compound & system & method & remark & result \\
\hline
H loss from cyclo[CH2CH2CH2CHCH]* to the surface, giving cyclo[CH2CH2CHCHCH]* + H*, on Ir(211) & - & harmonic transition-state theory on rev-vdW-DF2 & this method missed its lab check on barriers & log10(k_1/s⁻¹), forward step, T = 200 °C 11.5; log10(k_1/s⁻¹), forward step, T = 300 °C 11.8; log10(k_1/s⁻¹), forward step, T = 400 °C 12.1; 300 °C reverse rate constant per site at unit coverages, log10(k/s⁻¹) 4.8; log10 of the reactive sticking coefficient at 300 °C 0.0 \\
Ti(0001) with 3.4 Cl per nm² on its terrace & etch step *TiCl + *Cl → TiCl2(g) (the Ti is an adatom, and takes Cl from the terrace), 1.19 nm² cell & RPBE//r2SCAN+rVV10 & not checked against measurements; its electronic state is in doubt; r2SCAN+rVV10's magnetism here may be an artefact; the open-shell product is less sure & highest overall barrier between any state and a later state, with the desorption step counted 3.52 eV \\
a-InGaZnO (In:Ga:Zn = 3:1:2) & O atom (neighbours Zn at 1.99 Å (which has 4 O), In at 2.10 Å (4 O), In at 2.13 Å (6 O), In at 2.54 Å (7 O); 3.53 Å from the defect) at an O vacancy (charge +1; the missing O was bonded to 3 In and 1 Ga; nearest metals In at 2.0 Å, In at 2.2 Å, In at 2.3 Å, Ga at 2.9 Å and Zn at 3.2 Å) & LAK on r2SCAN geometries & a learned potential made the glass; this form is never the stable one in HSE06 & l = 0 component of the spin population in the atom's PAW augmentation sphere 0.005 electrons; α minus β p-electron population in the atom's PAW sphere 0.076 electrons \\
AlClI* → AlCl* + I* on Al/Co-terminated CoAl(110) & - & optB88-vdW//rev-vdW-DF2 & this method puts whole depositions too far uphill; a bond is so stretched that an adsorbate may be little more than its pieces & ΔE_r (each adsorbed species calculated separately) -0.16 eV \\
gas-phase dissociative ionization e⁻ + i-C3F7CN → i-C3F7⁺ + CN + 2 e⁻ & parent molecule: heptafluoroisobutyronitrile & ωB97M-V//ωB97X-D3(BJ) & - & E_th (thermochemical, 0 K) 14.83 eV \\
CHNH2* → CNH2* + H* on Mo(111) & - & r2SCAN+rVV10//rev-vdW-DF2 & the same calculation in rev-vdW-DF2 missed its lab check & activation energy from the adsorbed reactant 0.18 eV \\
tetragonal P42/nmc Hf0.5Zr0.5O2 with Y and W substituting 12.5% and 6.25% of the cations, respectively & unstressed, disorder represented by a single Hf13Zr13Y4W2O64 quasirandom cell & r2SCAN+rVV10 & not checked against measurements; the tetragonal cell is distorted, and is tetragonal only on average & K_VRH 125 GPa; Hill average of the shear modulus, μ_H 58 GPa \\
a-InGaZnO (In:Ga:Zn = 10:1:1) & O atom (of those within 4 Å) whose 1s level changes most at an O vacancy (charge 0) & LAK with a full core hole on r2SCAN geometries & such values missed their lab check; a learned potential made the glass; most sites may ionize in a larger cell; some sites include a lasting rearrangement of the glass & chemical shift of the O K-edge NEXAFS onset from the same atom's defect-free value, mean across 14 sites -0.43 eV; shift of the O K-edge absorption threshold with respect to the same atom in the absence of the defect, minimum across 14 sites -0.75 eV; O K-edge XANES onset shift vs. the same atom without the defect (max of 14 sites) 0.25 eV; 1σ spread in the O K-edge onset shift across 14 sites 0.25 eV; chemical shift of the O K-edge NEXAFS onset from the same atom's defect-free value, mean across the 3 sites with 2 In and 1 Ga in the first coordination shell -0.55 eV; shift of the onset of the O K-edge absorption (relative to the same atom without the defect, mean over the 5 sites where it's bonded to 4 In) -0.38 eV \\